{"formula": "CsK7Si8", "sg": "P4122", "xc": "derived from HSE06, and from the study of doping limits (r2SCAN+rVV10, against HSE06's band edges)", "width of the Fermi-level window between the doping limits [eV]": 1.75}